Computed values

compound, space group, case, theory, result
Ba₂SnTiO₆, "P4/mmm, #123", under an applied pressure of 8 GPa, r2SCAN, harmonic mean of the directional hole effective masses 1.082 m0
Mg3HgSTe3, Pmm2, -1% uniaxial strain along [100], PBEsol, harmonic mean of the directional hole effective masses 0.309 m0; E(ε) − E(0) 0.361 meV atom⁻¹; applied uniaxial stress (σ > 0 for tension) -0.375 GPa